Simulation summary

LAK ΔSCF on r²SCAN geometries run on low-density amorphous InGaZnO4 (5.24 g/cm³), Ga atom (neighbours O at 1.81, 1.83, 1.84 and 1.87 Å; nearest metal Zn at 2.71 Å), quenched, defect-free, sample ID 4 (remark: not checked against measurements; a learned potential made the glass) finished: Ga 2p core-level shift (CLS) from the mean Ga binding energy in the pristine film = -0.01 eV